DFT results

According to rev-vdW-DF2, atomically adsorbed hydrogen on CH3-covered Mo3Si(110) (Si-terminated, initial CH3 coverage 7.4/nm²) (1.35 nm² cell) (remark: the layer rearranges into a lower form than its reference) has a minimum bond length from adsorbed-species hydrogen to surface molybdenum of 1.93 Å.